| Compound | Symmetry | Theory | Debye characteristic temperature from elastic data [K] |
|---|---|---|---|
| Zn8CuCo3Mn4 | Fmmm | SevenNet-0 (machine-learned potential) | 300.5 |
| PdCs2Te2 | Pbam | r2SCAN | 115.2 |
| Al4NiPtCu2 | P4/mmm | r2SCAN | 400.0 |
| Cu5Ag | Cmmm | PBEsol | 332.4 |